Computed values

compound; case; functional; net spin on all the Ga atoms [electrons]; net spin on all the N atoms [electrons]; net spin on all the Sn atoms [electrons]
GaN; Ga-site vacancy paired with a Sn atom occupying a Ga lattice site, net charge 0, S = 1 spin state, roughly Cs-symmetric; DD-PBE0 on HSE06 geometries; -0.02; 2.02; 0.00